Simulation summary

As3P (Cmcm) by r2SCAN meta-GGA -> formation energy 0.08 eV/atom
Bi2SeCl2 (C2/m) by r²SCAN+rVV10 -> formation energy -0.77 eV/atom
AgCu2F8Ru (P-1) by r2SCAN meta-GGA -> formation energy -1.70 eV/atom
CrNiPt6 (P4/mmm) by r2SCAN meta-GGA -> formation energy -0.22 eV/atom
Ga2S2Se2Sr (Cccm) by r²SCAN+rVV10 -> formation energy -1.30 eV/atom
Ba6BiI3S2 (C2/m) by r²SCAN+rVV10 -> formation energy -1.89 eV/atom
CoF6K2Zn (P4/mmm) by r²SCAN+U -> formation energy -2.77 eV/atom
S8Ta4Ti (P63/mmc) by r2SCAN meta-GGA -> formation energy -1.38 eV/atom